First-principles data

Within r²SCAN ΔSCF on r²SCAN+rVV10 geometries, a surface O atom (bonded to H and 2 Sn; level with the adsorbate-free surface's top heavy atom) beside reacted acetic acid (split into C2H3O2 (on Sn) and H (on O)) on clean rutile SnO2(110) (coverage 0.78 × 10¹⁴ cm⁻²) (remark: its lab check passed, but had no case like this; other products may be lower) is found to have an O 1s core-level binding energy (CLBE, from the surface's pre-adsorption vacuum level, aligned to one measured peak) of 538.72 eV, an O 1s chemical shift referenced to the substrate's own O 1s line of 1.78 eV, an O 1s CLS in the initial-state approximation, relative to the substrate peak of 0.73 eV and a ΔBE_final(O 1s) vs. substrate peak of 1.05 eV.
The In(Cd)–V(Te) complex in CdTe (charge +1, atom: In with 3 Te at 3.11 Å, part of the defect) was studied in HSE06 ΔSCF on r²SCAN geometries (remark: such values missed their lab check, which had only other elements), where its In 3d core-level binding energy shift relative to substitutional In on the Cd site in charge state +1 equals -0.74 eV.
The N(O)–Ta(Zr) complex in monoclinic ZrO2 (charge -1, spin 1/2, on the O site with 4 Zr at a mean 2.21 Å, about C1 symmetry, nucleus: Zr with 6 O at 2.07 to 2.32 Å and 1 N at 2.19 Å, 3.26 Å from the atom with the most spin) was studied in HSE06 hybrid DFT (remark: hardly checked against measurements for such a metal; the isotropic part is numerically unsure by about 3 MHz; the isotropic part lacks core polarization), where its A(⁹¹Zr) principal value (smallest in magnitude) equals 10.9 MHz, its zirconium-91 principal hyperfine coupling (intermediate in magnitude) equals 13.0 MHz and its A(⁹¹Zr) principal value (largest in magnitude) equals 18.2 MHz.
An O atom (bonded to 1 H at 1.00 Å, 1 Ga at 1.84 Å and 1 Zn at 2.02 Å; bonded to the added H; 0.7 Å into the amorphous InGa3Zn2O8 from the interface) at N on O's site with added H (charge +4; spin moment 2 μB; 0.4 Å into the amorphous InGa3Zn2O8 from the interface) in a stack of amorphous Al2O3 on amorphous InGa3Zn2O8 was studied in PBEsol ΔSCF on HSE06 geometries (remark: atoms' shifts narrowly missed their lab check; one small model of the interface; includes a wider rearrangement of the stack; an unsure alignment), where its oxygen 1s chemical shift excluding final-state screening, referred to the average photoemission line inside the amorphous InGa3Zn2O8 film without the defect equals 0.82 eV and its core-hole screening part of the oxygen 1s XPS peak shift from the mean position inside the defect-free amorphous InGa3Zn2O8 layer equals 0.79 eV.
Within vdW-DF2, atomic N adsorbed on bare Ag(111) (coverage 0.87 per nm²) is found to have a shortest interfacial N-Ag bond, adsorbate N to substrate Ag of 2.14 Å.
Within rev-vdW-DF2 + harmonic transition-state theory, inward hopping of B at the Ru (10-10) facet (1.4 × 10¹⁴ B atoms/cm², migration from the most favorable site no deeper than 2.15 Å to the most favorable one 2.15–4.3 Å deep) (remark: not checked against measurements; a host atom moved far off its site) is found to have a decimal logarithm of the rate constant k in reciprocal seconds at 200 °C of -14.5, a decimal logarithm of the rate constant k in reciprocal seconds at 300 °C of -9.7 and a decimal logarithm of the rate constant k in reciprocal seconds at 400 °C of -6.4.
Within r2SCAN meta-GGA, a Ga atom (neighbours O at 1.84, 1.86, 1.88 and 1.89 Å; nearest metal Ga at 3.14 Å; 4.95 Å from the defect) at an O vacancy with one H 3.0 Å away (charge 0; as a hydroxyl; the missing O was bonded to 1 In and 2 Ga; the metals nearest to the vacant site are Ga at 1.4 Å, In at 1.7 Å, Ga at 1.7 Å, Ga at 3.3 Å and Ga at 3.4 Å) in amorphous InGaZnO_x (In/Ga/Zn molar ratio 1/4/1) (remark: not checked against measurements; a learned potential made the glass; it may ionize in a larger cell; this method's Ga and In couplings were 30 to 70% too small in two measured radicals; the isotropic part lacks core polarization) is found to have a ⁶⁹Ga isotropic HFC constant of 248 MHz, a smallest-magnitude principal value of the ⁶⁹Ga hyperfine tensor of 244 MHz, a ⁶⁹Ga hyperfine principal value (intermediate in magnitude) of 244 MHz and a ⁶⁹Ga hyperfine coupling Azz (largest-magnitude principal value) of 257 MHz.
Within r²SCAN+rVV10, polar orthorhombic (Pca21) HfO2 with Ca on 3.12% of the cation sites and W on 3.12% of the cation sites (unstressed, one Hf30CaWO64 special quasi-random structure, single-domain, long axis labelled 1, positive 3 along the polarization relative to the fluorite parent phase) is found to have a clamped-ion contribution to the piezoelectric constant e33 of 0.62 C m⁻², an e33 − e33^(0), with e33^(0) the clamped-ion term of -2.05 C m⁻² and an elastic stiffness coefficient C33, clamped-ion contribution of 451 GPa.
Within r2SCAN meta-GGA, an O atom (bonded to 3 Ga; 3.14 Å from the defect) at an O vacancy (charge 0; the missing O was bonded to 1 Ga and 2 Zn; nearest metals Ga at 1.5 Å, Zn at 1.6 Å, Zn at 2.5 Å, Ga at 3.2 Å and Ga at 3.5 Å) in amorphous gallium zinc oxide with an atomic Ga:Zn ratio of 5:1 (remark: such values missed their lab check; a learned potential made the glass) is found to have a ¹⁷O C_Q of 5.91 MHz and an EFG asymmetry parameter η of 0.47.
The recoil ejection of Pt from the surface of adsorbate-free Pt(111) (E_recoil = 7.781 eV, directed along the outward normal, on the topmost Pt (9 Pt–Pt bonds to the slab), A_cell = 0.80 nm², T = 0 K, single run) was studied in r²SCAN molecular dynamics, where its site-projected magnetic moment of the Pt (atomic spheres) at 21.26 fs equals 0.20 Bohr magnetons, its site-projected magnetic moment of the Pt (atomic spheres) at 38.55 fs equals 0.19 Bohr magnetons, its site-projected magnetic moment of the Pt (atomic spheres) at 61.22 fs equals 0.38 Bohr magnetons, its site-projected magnetic moment of the Pt (atomic spheres) at 82.81 fs equals 0.56 Bohr magnetons, its site-projected magnetic moment of the Pt (atomic spheres) at 114.23 fs equals 0.72 Bohr magnetons and its site-projected magnetic moment of the Pt (atomic spheres) at 150.23 fs equals 0.86 Bohr magnetons.
the gas-phase oxidative addition TaHCp2 + CH4 → TaH2(CH3)Cp2 was studied in ωB97X-D3(BJ), where its activation entropy at 298 K and 1 bar relative to the separated reactants on the singlet surface equals -159.1 J/(mol K) and its ZPE contribution to ΔH‡ relative to the separated reactants on the singlet surface equals 3.7 kJ/mol.
Within r²SCAN on HSE06 geometries, the Al(Ga)–Mg(Ga) complex in monoclinic Ga2O3 (charge +1, spin 1, on the Ga site with 6 O at a mean 2.00 Å and the Ga site with 6 O at a mean 2.00 Å, about C1 symmetry, nucleus: O with 1 Ga at 1.93 Å, 1 Al at 2.00 Å and 1 Mg at 2.16 Å, 3.23 Å from the atom with the most spin) (remark: in a test radical the isotropic part was over 25% off the all-electron value) is found to have a ¹⁷O Fermi contact term of -45.3 MHz and a ¹⁷O dipolar hyperfine coupling T (A∥ = a_iso + 2T) of -54.7 MHz.
A Ga atom (bonded to 4 O; 3.57 Å from the defect) at interstitial H (charge -1; as H on metal; nearest metals Zn at 1.7 Å, Zn at 2.0 Å, In at 2.4 Å, In at 2.8 Å and Ga at 3.6 Å) in amorphous In-Ga-Zn oxide (In:Ga:Zn = 2:3:1) was studied in HSE06 on r²SCAN geometries (remark: such values missed their lab check; a learned potential made the glass; usually not the lowest form at this charge; includes a lasting rearrangement of the glass; the sign means little, as η is near 1), where its ⁷¹Ga NMR quadrupolar coupling parameter C_Q equals -13.4 MHz.
the gas-phase ion-pair formation e⁻ + SnMe3(NMe2) → SnMe3⁻ + NMe2⁺ (rearranged) + e⁻ was studied in ωB97M-V//ωB97X-D3(BJ) (remark: not checked against measurements), where its 0 K thermochemical limit for the reaction equals 6.91 eV.
One Ar atom in GeSe glass (lowest-energy interstitial site of one cell, centre 2.75 Å from the nearest pristine host atom, shortest contact with the host Ar···Ge 3.24 Å, static configuration) was studied in r²SCAN+rVV10 (remark: a learned potential made the glass), where its Bader charge on Ar equals -0.05 e, its maximum host-atom displacement equals 0.69 Å and its strain energy of the glass network equals 0.20 eV.
Within r2SCAN meta-GGA, a Zn atom (bonded to 4 O; 2.45 Å from the defect) at interstitial H (charge +1; as a hydroxyl; nearest metals Zn at 2.4 Å, Zn at 2.5 Å, In at 2.6 Å, In at 2.7 Å and In at 2.7 Å) in amorphous indium zinc oxide with an atomic In:Zn ratio of 1:3 (remark: such values missed their lab check; a learned potential made the glass) is found to have a C_Q(⁶⁷Zn) of 19.5 MHz and an EFG asymmetry parameter η of 0.86.
The Cl(C)–V(Si) complex in 4H-SiC (most stable geometry for each charge state) was studied in r2SCAN meta-GGA (remark: the spin is unsure; its two charges lie on unlike sites or axes; not checked against measurements), where its transition level ε(+/0) measured from the VBM equals 1.17 eV, its pressure dependence of the (+1/0) level above EV, d(ET − EV)/dP equals 0 meV/GPa and its d(EC − ET)/dp, +1/0 level equals 2 meV/GPa.
An O atom (of a hydroxyl; neighbours Ga at 1.88 Å (which has 4 O), Zn at 2.00 Å (3 O); H at 0.983 Å; 0.98 Å from the defect) at two interstitial H from a split H2 (charge 0; as one H on metal and a hydroxyl; the metals nearest to either H are Zn at 1.7 Å, Zn at 1.7 Å, Zn at 2.3 Å, Ga at 2.4 Å and Ga at 2.6 Å) in amorphous InGaZnO4 of low density (5.53 g/cm³) was studied in LAK ΔSCF on r²SCAN geometries (remark: a learned potential made the glass), where its O 1s XPS binding energy shift vs. the mean over O atoms in the defect-free film equals 1.20 eV.
monoclinic (P21/c) ZrO2 with N on 1.56% of the anion sites and F on 1.56% of the anion sites (stress-free, Zr32O62NF cell) was studied in HSE06 on r²SCAN+rVV10 geometries (remark: not checked against measurements), where its calculated band gap (counting any defect levels) equals 4.90 eV.
Within HISS, Mg on Ga's site with added H near the interface of Al2O3 on GaN(0001) (3.5 Å inside GaN from interface 1, Al2O3/GaN on the (0001) Ga face) (remark: one site in one model; its depth differs with its charge; not checked against measurements) is found to have an energy change upon passivation, with atoms supplied by or released as H2 molecules and the Fermi energy at the center of the GaN bandgap (negative when exothermic) of -0.66 eV.
Within PBE0-D3(BJ)/SMD//B3LYP-D4, OH⁻ attack on the Ge-O bond of GeH3-OH in water (3 extra explicit H2O, [etchant] = 1 M, associative pathway) (remark: this method missed its lab check; the change with temperature is unreliable) is found to have a log10 of the Eyring rate constant per bond (s⁻¹) at 80 °C and 1 M etchant of 5.9.
interstitial O near the interface of SiO2 on 4H-SiC(1-100) (1.8 Å into the 4H-SiC from interface 2, bonded to 1 C + 1 Si at charge +2, bonded to 3 Si at charge -2) was studied in HSE06 hybrid DFT (remark: one site in one model; includes a wider rearrangement of the stack; the defect moves or rebonds away from this site; this method missed its lab check), where its disproportionation energy U_eff for 2 D^q → D^(q+1) + D^(q−1), q = +1 equals -0.03 eV, its disproportionation energy U_eff for 2 D^q → D^(q+1) + D^(q−1), q = 0 equals 5.62 eV and its disproportionation energy U_eff for 2 D^q → D^(q+1) + D^(q−1), q = -1 equals -3.11 eV.
The etch step (*Si)2SiBr2 + HF(g) → (*Si)SiBr2F + *SiH (HF breaking the Si-Si back bond; once the site has reacted with 1 Br2) on Si(100)-2×1 with the dangling bond of every dimer atom saturated by one Br (A_cell = 1.18 nm²) was studied in r²SCAN+rVV10 (remark: includes the strain of a crowded layer; one ligand starts as a bridge to another atom), where its Si-F distance at the transition state (a bond that the reaction forms) equals 1.89 Å, its Si-H distance at the transition state (a bond that the reaction forms) equals 1.86 Å, its scissile F–H bond length in the transition structure equals 1.12 Å, its TS bond distance of the Si–Si bond cleaved in the reaction equals 2.69 Å and its TS imaginary frequency (lower bound) equals 777 cm⁻¹.
the reaction TaI5* → TaI4* + I* on Si-terminated TaSi2(10-12) precovered with 6.5 I per nm² (1.53 nm² cell) was studied in harmonic transition-state theory on r²SCAN+rVV10//rev-vdW-DF2 (remark: the same calculation in rev-vdW-DF2 missed its lab check on clean surfaces' barriers; the surface itself rearranges; the search may have missed a lower arrangement of the layer; the barrier may be too low, as DFT didn't follow the whole path; may be too fast, as any rise to the separated fragments isn't counted), where its decadic logarithm of the reactive sticking coefficient at 300 °C in the absence of blocking by the layer equals -10.2.
Zn migration by the vacancy mechanism in MoC (P-6m2) (on C's site, paired with a vacancy of C) was studied in RPBE on r²SCAN geometries (remark: not checked against measurements), where its Eb(solute–vacancy), with Eb > 0 for attraction equals 0.34 eV.
Within PBE0-D3(BJ)//ωB97X-D3(BJ), the gas-phase abstraction WH2Cp2 + Br → WHCp2 + HBr (remark: the same calculation in ωB97M-V missed its lab check on transition metals' reaction enthalpies; strong spin-orbit coupling is left out) is found to have a ΔH_rxn at 298 K of -61.4 kJ/mol.
Within r²SCAN on r²SCAN+rVV10 geometries, a C atom (in a molecule with no bond to the surface; bonded to H and 2 C; one of 6 alike) of intact adsorbed benzene on bare Cu(111) slab (coverage 1.14 × 10¹⁴ cm⁻²) is found to have a net Bader charge of the carbon atom in the ground state of -0.10 e and a full span of initial-state C 1s XPS shifts within the set of like atoms (highest − lowest) of 0.10 eV.
Within r²SCAN ΔSCF on r²SCAN+rVV10 geometries, an O atom (in C2H6AlO; bonded to H and Al, and to La of the surface; accepting 2 H bonds from O) of the adsorbed product of the step O-AlEt2* + H2O → O-AlEt(OH)* + C2H6 (earlier: AlEt3 monomer binds at O-H and loses Et as C2H6) on hydroxylated hexagonal La2O3(0001), with 10.0 OH per nm² (coverage 0.83 per nm²) (remark: not checked against measurements; one of several forms of this termination; the surface is metastable, as it has a lower form; the product may have lower forms) is found to have an initial-state O 1s chemical shift referenced to O bonded to 2 H atoms in the free H2O molecule of -1.29 eV.
Within LAK on r²SCAN geometries, an O atom (bonded to 4 In; 3.77 Å from the defect) at an O vacancy (charge +2; the missing O was bonded to 3 In; nearest metals In at 2.1 Å, In at 2.5 Å, In at 2.8 Å, Zn at 3.0 Å and Zn at 3.3 Å) in amorphous indium zinc oxide with an atomic In:Zn ratio of 2:1 (remark: such values missed their lab check; a learned potential made the glass; includes a lasting rearrangement of the glass) is found to have a ¹⁷O C_Q of 2.86 MHz.
The reaction Al-O + HCl → Al-Cl + H-O of one molecule with one Al-O bond in Al2SiO5 glass (arithmetic mean across 2 typical bonds) was studied in PBE0-D3(BJ) on r²SCAN+rVV10 geometries (remark: barely checked against measurements; a learned potential made the glass; probably about 0.2 eV too low, to judge by coupled cluster on molecules; the search is unsure in glasses with a metal; many such bonds gave no path; the molecule may have easier ways to react; at some sites the attacked bond doesn't fully break; at some sites a higher saddle may lie on the way), where its TS energy (relative to the isolated molecule and bare glass) equals 3.02 eV.
the Nb(CH3)3Cl–Cl bond-breaking step Nb(CH3)3Cl2* → Nb(CH3)3Cl* + Cl* on Si-terminated NbSi2(10-12) with 3.3 N(CH3)2 nm⁻² preadsorbed (slab cell with a surface area of 1.53 nm²) was studied in RPBE//rev-vdW-DF2 (remark: the surface itself rearranges; the search may have missed a lower arrangement of the layer), where its transition-state energy relative to the gas-phase reactant equals 2.07 eV and its TS energy shift, covered minus clean surface, gas-referenced equals 1.47 eV.
Within HSE06 on r²SCAN+rVV10 geometries, ZrO2 in the tetragonal P42/nmc structure with La replacing 3.12% of the cations and H replacing 1.56% of the anions (fully relaxed, single Zr31LaO63H SQS) (remark: the same calculation in r2SCAN+rVV10 missed its lab check) is found to have a relative energy with respect to the ferroelectric Pca2_1 phase of 35.6 meV per formula unit.